Calculated properties

transition-state theory on r²SCAN+rVV10 gives the reaction OH* + OctPO3H2 → C8H18O3P* + H2O (OctPO3H2 = octylphosphonic acid) on amorphous SiO2 with 4.1 OH per nm² (2.90 nm² cell, gas at 10 Pa) (remark: this method missed its lab check on sticking probabilities; one patch of a glass that a learned potential made; the slab has a lower form; with estimated vibrations) a log10(net TOF / s⁻¹) at 150 °C, without competing reactions of 1.3, a log10(net TOF / s⁻¹) at 250 °C, without competing reactions of 2.6, a log10(net TOF / s⁻¹) at 350 °C, without competing reactions of 1.4 and a log10(net TOF / s⁻¹) at 450 °C, without competing reactions of 0.5.
transition-state theory on optB88-vdW//r²SCAN+rVV10 gives the reaction [CO2]H* + RuO4 → [CO2]ORuO2(OH)* at a full inhibitor layer of HCOOH (bound by HCOOH + NH2* → CHO2* + NH3; 4.3 per nm²), less one molecule per cell, on NH2/NH-terminated amorphous Si3N4 (4.3 NH2/nm², 4.3 NH/nm²) (1.16 nm² surface unit cell, gas-phase pressure of 10 Pa) (remark: not checked against measurements; its edge-sharing tetrahedra may be unusually reactive; one patch of a glass that a learned potential made; the slab has a lower form; with estimated vibrations) a log10(net TOF / s⁻¹) at 150 °C, without competing reactions of 0.1, a log10(net TOF / s⁻¹) at 250 °C, without competing reactions of 0.2 and a log10(net TOF / s⁻¹) at 350 °C, without competing reactions of 0.1.
transition-state theory on rev-vdW-DF2//r²SCAN+rVV10 predicts that the reaction Ru(EtCp)2 → C14H17Ru* + H* (by C-H scission; Ru(EtCp)2 = bis(ethylcyclopentadienyl)ruthenium) on clean Ru(0001) (1.01 nm² surface unit cell, gas-phase pressure of 10 Pa) (remark: this method missed its lab check on sticking probabilities; a higher saddle may lie on the way; assumes that the H is carried off; crowded by its periodic images; the adsorbed molecule has a nearly broken bond) has a log10(net TOF / s⁻¹) at 150 °C, without competing reactions of 4.2, a log10(net TOF / s⁻¹) at 250 °C, without competing reactions of 4.1, a log10(net TOF / s⁻¹) at 350 °C, without competing reactions of 4.1 and a log10(net TOF / s⁻¹) at 450 °C, without competing reactions of 4.1.
transition-state theory on rev-vdW-DF2//r²SCAN+rVV10 gives the reaction O-H* + HfCp(NMe2)3 → O-Hf(C5H5)(NMe2)2* + HNMe2 (HfCp(NMe2)3 = (cyclopentadienyl)tris(dimethylamido)hafnium) at a full inhibitor layer of pivalic acid (bound by tBuCOOH + OH* → C5H9O2* + H2O; 3.3 per nm²), less one molecule per cell, on amorphous HfO2 with 6.7 OH/nm² (1.19 nm² surface unit cell, gas-phase pressure of 10 Pa) (remark: not checked against measurements; one patch of a glass that a learned potential made; with estimated vibrations) a log10(net TOF / s⁻¹) at 150 °C, without competing reactions of -26.6, a log10(net TOF / s⁻¹) at 250 °C, without competing reactions of -22.9 and a log10(net TOF / s⁻¹) at 350 °C, without competing reactions of -20.4.